formula; system; theory; remark; result
amorphous HfO₂ surface with an OH density of 6.7 nm⁻²; "reaction O-H* + ZnEt2 → O-ZnEt* + C2H6 (ZnEt2 = diethylzinc) at a full inhibitor layer of butanethiol (bound by BuSH + OH* → C4H9S* + H2O; 3.3 per nm²), 1.19 nm² cell"; r2SCAN+rVV10; "not checked against measurements; one patch of a glass that a learned potential made"; "ΔE‡ relative to the separated reactants -0.28 eV; activation barrier from the adsorbed state 0.39 eV; change in transition-state energy on inhibition, inhibited minus uninhibited, most favourable site on each surface 0.18 eV; adsorbed-product state energy with respect to the isolated reactants -1.76 eV; reaction energy including product desorption, relative to the separated reactants -1.55 eV"
TiN(111), with a full layer of O in the places of the next N, and H on one O in three, carrying the product of O-H* + Mo(MeCp)(CO)2(NO) → O-Mo(CO)2(NO)* + MeCpH; reaction Mo(CO)2(NO)* + H2 → Mo(CO)(NO)(H2)* + CO, 0.93 nm² cell; RPBE//r2SCAN+rVV10; not checked against measurements; "adsorbed-product state energy with respect to the isolated reactants 1.20 eV; reaction energy including product desorption, relative to the separated reactants 1.15 eV; energy of desorption of the volatile product -0.05 eV"
dried a-SiO₂ with strained, exposed Si sites and 1.4 free OH/nm²; "reaction [C2H6N]* + Ru(EtCp)2 → EtCp* + [C2H6N]Ru(EtCp) (Ru(EtCp)2 = bis(ethylcyclopentadienyl)ruthenium) at a full inhibitor layer of (dimethylamino)trimethylsilane (bound by SiMe3(NMe2) → SiC3H9* + C2H6N*; 0.7 per nm²), 1.45 nm² cell"; rev-vdW-DF2//r2SCAN+rVV10; "not checked against measurements; one patch of a glass that a learned potential made; the slab has a lower form"; "adsorbed-product state energy with respect to the isolated reactants 2.12 eV; reaction energy including product desorption, relative to the separated reactants 2.95 eV"
bare (0001) face of ruthenium; "reaction CH3S* + H2O → MeSH + OH* at a full inhibitor layer of methanethiol (bound by MeSH → CH3S* + ½ H2; 6.3 per nm²), 1.57 nm² cell, gas at 10 Pa"; transition-state theory on r2SCAN+rVV10; "this method missed its lab check on layers' densities and losses; a higher saddle may lie on the way; the loss may only thin the layer"; "log₁₀ of the net reaction rate per surface site (s⁻¹) at 150 °C, side reactions ignored -13.0; log₁₀ of the net reaction rate per surface site (s⁻¹) at 250 °C, side reactions ignored -9.5; log₁₀ of the net reaction rate per surface site (s⁻¹) at 350 °C, side reactions ignored -7.1; log₁₀ of the net reaction rate per surface site (s⁻¹) at 450 °C, side reactions ignored -5.4"
bare W(110); "reaction Hf(NMe2)4 → C8H23HfN4* + H* (by C-H scission; Hf(NMe2)4 = tetrakis(dimethylamido)hafnium) at a full inhibitor layer of (dimethylamino)dimethyl(octyl)silane (bound by SiMe2(nOct)(NMe2) → SiC11H26N* + CH3*; 1.3 per nm²), 1.48 nm² cell, gas at 10 Pa"; transition-state theory on rev-vdW-DF2//r2SCAN+rVV10; "not checked against measurements; with estimated vibrations"; log10 of the reaction probability per surface collision at 250 °C -13.6
bare (111) face of copper; "reaction Ru(chd)(CO)3 → Ru(chd)(CO)2* + CO* (Ru(chd)(CO)3 = tricarbonyl(1,3-cyclohexadiene)ruthenium) at a full inhibitor layer of acetic acid (bound by AcOH → C2H3O2* + ½ H2; 6.7 per nm²), less one molecule per cell,, 1.48 nm² cell"; r2SCAN+rVV10; an unconfirmed saddle; "QTAIM charge of the reacting Cu atom at the transition state 0.21 e; QTAIM charge of the reacting Ru atom at the transition state 0.79 e; QTAIM charge of the reacting C atom at the transition state 1.18 e"